GGA-PBEsol run on monoclinic YHO2 finished: average distance from the Y site to its 7 nearest neighbors = 2.323 Å
HSE run on YS2 in C2/m finished: average distance from the Y site to its 7 nearest neighbors = 2.798 Å